Simulation summary

1. MgAg2GeS4 (space group I-4): r²SCAN formation energy -0.7 eV per atom
2. Hf₂N₄Zr (space group Cmcm): WC (remark: doubtful: it includes the strain energy of another functional's geometry) formation energy -1.7 eV per atom
3. Ti2CF2 (space group P-3m1): r²SCAN (remark: doubtful: it includes the strain energy of another functional's geometry) formation energy -2.4 eV per atom
4. AgAsCaO₄ (space group I4̄): MACE-MPA-0 (machine-learned potential) formation energy -1.8 eV per atom
5. Nb₁₄PtSn (space group Cmmm): r2SCAN-L (remark: doubtful: it includes the strain energy of another functional's geometry) formation energy -0.1 eV per atom
6. Li3Hg2In3Se6S2 (space group P1): TPSS (remark: doubtful: it includes the strain energy of another functional's geometry) formation energy -0.7 eV per atom
7. CoPPd (space group P4/nmm): TM (remark: doubtful: it includes the strain energy of another functional's geometry) formation energy -0.6 eV per atom
8. SSe₃Zr₈ (space group Imm2): PET-OMAD-S (machine-learned potential) formation energy -1.0 eV per atom
9. O₆ScSr₂Ti (space group Fm3̄m): r²SCAN formation energy -3.3 eV per atom
10. AgCa₈CuPd₆ (space group Fmm2): SOGGA (remark: doubtful: it includes the strain energy of another functional's geometry) formation energy -0.4 eV per atom
11. Hf₂InZn (space group P4/mmm): r²SCAN formation energy -0.2 eV per atom
12. As₂Ba₂Hg (space group Cmc2₁): HSE formation energy -1.0 eV per atom
13. Cd₂CsKSb₂ (space group P3̄m1): PBEsol+D3(BJ) (remark: doubtful: it includes the strain energy of another functional's geometry) formation energy -0.3 eV per atom
14. Ca₆SnZn₅ (space group Immm): GGA-PBEsol formation energy -0.3 eV per atom
15. NbSe5 (space group Cmcm), sheet, 1 layer: r2SCAN+D3(BJ) formation energy -0.4 eV per atom
16. Cl₄CsCu₂Tl (space group I222): r²SCAN formation energy -1.2 eV per atom